Calculated properties

Crystal	System	Theory	Remark	Result
bixbyite In$_2$O$_3$	tellurium-for-oxygen substitution ($\mathrm{Te_{O}}$), μ$_{tot}$(q = +1) = 1 μB, μ$_{tot}$(q = 0) = 0 μB	HSE06 + one-dimensional multiphonon theory	one charge is never the lowest (negative U); the host also self-traps holes; from an extrapolated curve; depends on where the coupling is taken; such values missed their lab check badly, and real capture can be far faster	direct MPE hole capture cross section at 300 K (initial charge 0) 5.9e-20 cm²; direct MPE hole capture cross section at 150 K (initial charge 0) 8.1e-21 cm²; direct MPE hole capture cross section at 450 K (initial charge 0) 3.3e-19 cm²; direct multiphonon hole capture coefficient at 300 K for the defect in charge state 0 3.1e-13 cm³/s; E$_a$(σ$_p$) near 300 K, q = 0 before capture 0.10 eV
bare (100)-oriented silicon surface with asymmetric dimers in a primitive (2×2) pattern	N atom (in C12H29N3Ta; bonded to 2 C and Ta; one of 2 alike) of reacted Ta(NtBu)(NEt2)3 (split into C12H29N3Ta (on Si) and C4H10N (on Si)), surface concentration Γ = 0.42 nm⁻²	HSE06 ΔSCF on r2SCAN+rVV10 geometries	its lab check passed, but had no case like this; other products may be lower	N 1s binding energy (referenced to the vacuum level of the adsorbate-free surface, calibrated to one measured line) 403.69 eV
hexagonal GaN	defect pair of an oxygen-for-nitrogen substitution and a gallium-site vacancy ($\mathrm{O_{N}}$–$\mathrm{V_{Ga}}$), μ$_{tot}$(q = +1) = 1 μB, μ$_{tot}$(q = 0) = 2 μB	DD-r2SCAN	the spin is unsure; may be a broken-symmetry spin state; such values missed their lab check	lattice relaxation energy in charge state +1, starting from the relaxed structure of charge state 0 0.65 eV; Huang–Rhys factor on the q = +1 potential energy surface, starting from the q = 0 structure 16; effective phonon energy ħΩ in charge state +1, along the +1/0 configuration coordinate 35 meV; lattice relaxation energy in charge state 0, starting from the relaxed structure of charge state +1 0.55 eV; Huang–Rhys factor on the q = 0 potential energy surface, starting from the q = +1 structure 13; effective phonon energy ħΩ in charge state 0, along the +1/0 configuration coordinate 34 meV
amorphous In-Ga oxide (In:Ga = 1:1)	O atom (bonded to 3 In; 2.99 Å from the defect) at interstitial H (charge +1; as a hydroxyl; nearest metals In at 2.5 Å, Ga at 2.7 Å, In at 2.7 Å, In at 2.8 Å and Ga at 2.9 Å)	DFT-r2SCAN	not checked against measurements; a learned potential made the glass; without the cell's charged background, about 0.2 eV higher per unit of positive charge; with the core hole its sign may differ	initial-state ΔBE(O 1s) vs. the O mean in the defect-free film -0.33 eV; initial-state O 1s core-level shift (CLS) from the same atom's binding energy in the pristine structure 0.03 eV